Calculated properties

- Ir(001) on Y2O3(110) (bixbyite structure): r²SCAN+rVV10 (remark: this method failed a lab check: a work of adhesion's change between two substrates) work of separation (WoS) 2.06 J m⁻², Wad (capped at 2γ_metal) 2.06 J m⁻², equilibrium contact angle 115 deg
- amorphous Zn0.6Ti0.4O1.4 on GaN: r²SCAN with hybrid band edges (remark: a learned potential made the glass) hole injection barrier 0.947 eV
- crystalline Pt3Ni/amorphous ZrO2, with 4.5 O/nm² at the interface: r2SCAN (remark: a learned potential made the glass) vacuum work function of the electrode cleaved from the insulator 6.396 eV, unrelaxed W_sep 1.899 J m⁻²
- orthorhombic CoGe2(110)/tetragonal InGaP2(100) [zincblende (110)] Schottky contact: r²SCAN+rVV10 with HSE06 band edges (remark: this method failed a lab check: a barrier's change between two metals on one substrate) Ec − EF at the interface 0.83 eV, EF − Ev at the interface 0.95 eV
- KNbO3/BiGaxSc1−xO3 (x = 0.25), pseudomorphic on SrTiO3(001): a dielectric-dependent hybrid + spin-orbit coupling barrier height for holes going from KNbO3 to BiGa0.25Sc0.75O3 -0.966 eV, calculated bandgap of KNbO3 2.983 eV, calculated bandgap of BiGa0.25Sc0.75O3 3.510 eV
- orthorhombic ScGe2(010)/α-BaCu2S2(001) stack: r²SCAN+rVV10 (remark: this method failed a lab check: work of separation) work of interfacial separation 1.89 J m⁻²
- Pd(110) contact to MoSSe monolayer (S side down): r²SCAN+rVV10 with HSE06 band edges (remark: this method failed a lab check: a barrier's change between two contacts, against spectra) Ec − EF at the interface 0.781 eV, EF − Ev at the interface 1.166 eV
- tetragonal CuGaS2(110)/trigonal CaMg2As2(0001) stack: r²SCAN+rVV10 work of interfacial separation 0.85 J m⁻², shortest film–substrate distance 2.37 Å, interface dipole Δ 1.82 eV
- C2/m Ga2O3(100) on I41/amd ScPO4(110): r²SCAN+rVV10 work of interfacial separation 0.61 J m⁻², shortest film–substrate distance 2.04 Å, interface dipole Δ -0.15 eV
- K(110) on LiYF4(101) (scheelite structure): r²SCAN+rVV10 vertical distance across the interface 1.85 Å
- Pm-3n Nb3Sn(110) on F-43m GaP(110): r²SCAN+rVV10 shortest film–substrate distance 2.42 Å, interface dipole Δ -1.24 eV
- amorphous BTmO3 on GaN: r²SCAN with hybrid band edges (remark: a learned potential made the glass; 4f levels left out) hole injection barrier 1.196 eV
- Ir3Sb/amorphous HfO2: r2SCAN (remark: a learned potential made the glass) vacuum work function of the electrode cleaved from the insulator 4.526 eV, unrelaxed W_sep 0.281 J m⁻²
- AlSb/Hg0.3125Zn0.6875Se0.125Te0.875 on InAs(110): HSE06 + spin-orbit coupling (remark: this method failed a lab check: barrier for electrons) barrier height for electrons going from AlSb to Hg0.3125Zn0.6875Se0.125Te0.875 -0.559 eV
- Fd-3m ZnGa2O4(100) on Pm-3m RuAl(100): r²SCAN+rVV10 (remark: an idealized interface; this method failed its lab check) static (relaxed-ion) inverse interfacial capacitance -0.9 m²/F, added EOT (electronic + ionic response) -0.3 Å
- monoclinic BiVO4(11-1)/trigonal MgAl2C2(10-11): r²SCAN+rVV10 with HSE06 band edges barrier height for holes going from BiVO4 to MgAl2C2 -2.38 eV, barrier height for electrons going from MgAl2C2 to BiVO4 -1.77 eV
- tetragonal CuAl2(101)/tetragonal AgTaF6(001) Schottky contact: r²SCAN+rVV10 with HSE06 band edges (remark: this method failed a lab check: a barrier's change between two metals on one substrate) Ec − EF at the interface 0.92 eV, EF − Ev at the interface 4.28 eV
- N-terminated diamond(001) with a Ru overlayer: r2SCAN interfacial energy γ 3.98 J m⁻²
- W3Be on amorphous HfO2: r2SCAN (remark: a learned potential made the glass; this method failed a lab check: effective work function on HfO₂) effective work function 3.762 eV
- Pt(111) on LiAlO2(100) (γ-LiAlO2 structure): r²SCAN+rVV10 (remark: this method failed a lab check: a work of adhesion's change between two substrates) equilibrium contact angle 130 deg
- Ru(0001) contact to MoSe2 monolayer: r²SCAN+rVV10 with HSE06 band edges (remark: this method failed a lab check: a barrier's change between two contacts, against spectra) Ec − EF at the interface 0.816 eV, EF − Ev at the interface 0.989 eV
- CoAl(110) on WB(112) (α-MoB structure): r²SCAN+rVV10 work of separation (WoS) 3.87 J m⁻², Wad (capped at 2γ_metal) 3.87 J m⁻², equilibrium contact angle 64 deg, vertical distance across the interface 1.35 Å
- L10 MnPt(110)/tetragonal Cu2S(100) Schottky contact: r²SCAN+rVV10 with HSE06 band edges (remark: this method failed a lab check: a barrier's change between two metals on one substrate) Ec − EF at the interface 0.67 eV, EF − Ev at the interface 0.65 eV
- I4/mmm Gd2BiO2(001) on Pnma SrCaGe(001): r²SCAN+rVV10 with HSE06 band edges (remark: this method failed a lab check: a barrier's change between two metals on one substrate; 4f levels left out) Ec − EF at the interface 0.62 eV, EF − Ev at the interface 0.24 eV